First-principles data

RPBE//rev-vdW-DF2 gives the reaction Ru(dmbd)(CO)* → Ru(dmbd)* + CO* on Ru(10-15) (dmbd: 2,3-dimethylbutadiene) a reaction barrier measured from the adsorbed reactant of 0.16 eV.

ωB97M-V//ωB97X-D3(BJ) predicts that gaseous BCl2(OH) (name: dichloro(hydroxy)borane) has a ΔE_relax (cation, neutral geometry → cation geometry) of -0.49 eV.

PBEsol (partly with r²SCAN force constants) + T-matrix and Boltzmann transport gives the point defect Cu_C in 4H-carborundum (4H, C(k) site, neutral charge state, 3 unpaired electrons, defect concentration 1×10²⁰ cm⁻³, directionally averaged) (remark: the same calculation in r2SCAN missed its lab check; leaves out scattering by the defect's spin or reorientation; from a small supercell, whose images affect the defect strongly) a lattice thermal conductivity at room temperature with defect scattering from the mass difference only of 209 W/m-K and a phonon thermal conductivity at room temperature with defect-induced force-constant changes but no mass difference of 207 W/m-K.

r²SCAN+rVV10 predicts that atomic O adsorbed on hydroxylated bixbyite In2O3(111), with 3.4 bridging OH per nm² (coverage 0.56 per nm²) (remark: a bond of the surface opens) has a net atoms-in-molecules (Bader) charge on the adsorbate of -0.72 e, a ΔE_vac on adsorption of 0.22 eV and an unsigned net spin moment of the adsorbate by Hirshfeld population analysis of 0.00 Bohr magnetons.

ωB97M-V//ωB97X-D3(BJ) predicts that cleavage of the WCl₂–NH₂ bond in gas-phase WCl₂(NH₂) (remark: not checked against measurements; a ground state's spin is unsure) has a bond cleavage energy at 0 K of 4.29 eV.

optB88-vdW//rev-vdW-DF2 gives the Mo(OH)Cl₄* + H* → MoCl₄* + H₂O* step on the (321) surface of Mo (remark: the same calculation in rev-vdW-DF2 missed its lab check; only an estimate, as no saddle converged; the top lies below the separated reactants or products) an energy barrier measured from the isolated adsorbed reactants of 0.52 eV.

r²SCAN gives a Ga atom (bonded to 4 O; 2.49 Å from the defect) at interstitial H (charge -1; as H on metal; nearest metals Zn at 1.7 Å, Ga at 1.9 Å, Ga at 2.5 Å, Ga at 2.8 Å and Zn at 3.1 Å) in amorphous In-Ga-Zn-O (In:Ga:Zn = 1:2:1) (remark: not checked against measurements; a learned potential made the glass; usually not the lowest form at this charge; includes a lasting rearrangement of the glass; without the cell's charged background, about 0.2 eV higher per unit of positive charge; with the core hole its sign may differ) an initial-state contribution to the Ga 1s binding energy shift from the average over Ga atoms in the defect-free film of 0.14 eV and an initial-state Ga 1s core-level binding energy shift relative to the same atom in the defect-free structure of -0.04 eV.

transition-state theory on ωB97M-V//r²SCAN+rVV10 predicts that the ligand transfer F* + AlCl(CH3)2 → CH3* + AlFCl(CH3), which hands CH3 to a top Zr atom (originally bonded to 5 F and 3 O) on fluorinated monoclinic ZrO2(-111), with 18.0 F per nm² (1.33 nm² cell) (remark: r2SCAN+rVV10 missed its lab check on barriers; a higher saddle may lie on the way; a lower path may exist; the barrier may be largely the molecule's release from another site; the products lie above the transition state; the starting site has a lower form; the surface is metastable, as it has a lower form) has a log10 of the rate of passing over the activation barrier in s⁻¹ per available site, gas reactant at 1 Torr, 350 °C of -0.3, a log10 of the unimolecular rate constant in s⁻¹ at 150 °C, adsorbed state to transition state of -3.6, a log10 of the unimolecular rate constant in s⁻¹ at 250 °C, adsorbed state to transition state of -0.6 and a log10 of the unimolecular rate constant in s⁻¹ at 350 °C, adsorbed state to transition state of 1.4.